Simulation summary

Within r2SCAN+SOC, electron transport in lutetium scandium oxide Lu3ScO6 (space group R-3, #148) is found to have a maximum PF/τ at 300 K of 2.8 ×10¹⁰ W/(m K² s), a maximum PF/τ at 600 K of 7.1 ×10¹⁰ W/(m K² s) and a maximum PF/τ at 900 K of 11 ×10¹⁰ W/(m K² s).